Simulation summary

## CsSrInBr6 in P312
PET-MAD-S 1.6 (machine-learned potential) results
bulk modulus B0: 14 GPa

## Sr₂Ba₂As₂O in I4/mmm, tetragonal
DFT (PBEsol) results
calculated bandgap: 0.48 eV